First-principles data

r²SCAN+rVV10 on r²SCAN geometries run on Ca interstitial in a-Al2O3, charge +2, Fermi level at mid-gap, mean over cells' lowest sites (remark: not checked against measurements; a learned potential made the glass; the glass settled further in some cells) finished: solution energy (against bulk Ca) = -3.49 eV, solution energy (against a free Ca atom) = -5.72 eV
RPBE on r²SCAN geometries run on tantalum carbide (TaC) [Fm-3m], Pt replacing Ta (remark: not checked against measurements) finished: solution energy (against bulk Pt and bulk Ta) = 5.21 eV